Calculated properties

| Crystal | Space group | Case | Functional | Result |
|---|---|---|---|---|
| In4S2Te3Se | P1 | +2% biaxial strain in the (010) plane | HSE | calculated smallest direct gap 1.907 eV; energy relative to the unstrained cell 2.458 meV/atom; mean in-plane stress, positive in tension 0.570 GPa |
| cubic PbTiO₃ | Pm-3m, no. 221 | - | HSE | calculated smallest direct gap 2.731 eV |
| SrZnOTe | P63mc | -1.5% biaxial strain in the (10-10) plane | r2SCANh | calculated smallest direct gap 3.072 eV |
| Sr₂PbSnO₆ | P2₁/c, no. 14 | at 8 GPa | rev-vdW-DF2 | calculated smallest direct gap 1.744 eV |
| SnGeSSe | R3m | +4.5% biaxial strain in the (0001) plane, other dimensions held | r2SCAN0 | calculated smallest direct gap 1.610 eV |
| Na₂HgSiSe₄ | I-42m, no. 121 | - | HISS | calculated smallest direct gap 2.533 eV |
| ordered In₀.₇₅Ga₀.₂₅Se | R3m, no. 160 | - | SG4 | calculated smallest direct gap 0.323 eV |
| NaBiSn₂O₆ | Imm2, no. 44 | - | sX-LDA | calculated smallest direct gap 4.194 eV |